DFT results

Within GGA-PBEsol, a thin film exposing the (001) face of intermetallic NiCu6 (parent-cubic {311} orientation, thickness of about 8 Å, with replacement of the outermost copper by gold) is found to have a work function of 5.11 eV.
Within GGA-PBE, a (100) slab of β-elemental tin (5.9 Å thick film) is found to have a mean distance to the nearest neighbour of 2.958 Å, a distance between the film's outermost nuclei of 2.681 Å and a shortest distance between two atoms of 2.958 Å.
Within HSE, the (100) surface of GaAl2As3 (space group I-4m2) (6.0 Å film) is found to have an electron affinity of 4.83 eV.
La3PTe2 (space group I4/mmm, No. 139) was studied in GGA-PBEsol, where its density of states at the Fermi level equals 0.387 states/eV per atom.